gaseous GeF(NH2)2 (name: diamidofluorogermanium) was studied in binary-encounter-Bethe (BEB) theory on G0W0 levels//ωB97X-D3(BJ) (remark: not checked against measurements), where its Maxwellian-averaged ionization rate coefficient at an electron temperature of 2 eV equals 2.6e-16 m³/s, its Maxwellian-averaged ionization rate coefficient at an electron temperature of 3 eV equals 2e-15 m³/s, its Maxwellian-averaged ionization rate coefficient at an electron temperature of 5 eV equals 1.2e-14 m³/s and its Maxwellian-averaged ionization rate coefficient at an electron temperature of 10 eV equals 6.5e-14 m³/s.
gaseous Al(SiCl3)Cl2 (name: dichloro(trichlorosilyl)aluminium) was studied in binary-encounter-Bethe (BEB) theory on G0W0 levels//ωB97X-D3(BJ) (remark: not checked against measurements), where its Maxwellian-averaged ionization rate coefficient at an electron temperature of 2 eV equals 3.5e-16 m³/s, its Maxwellian-averaged ionization rate coefficient at an electron temperature of 3 eV equals 3.7e-15 m³/s, its Maxwellian-averaged ionization rate coefficient at an electron temperature of 5 eV equals 2.8e-14 m³/s and its Maxwellian-averaged ionization rate coefficient at an electron temperature of 10 eV equals 1.5e-13 m³/s.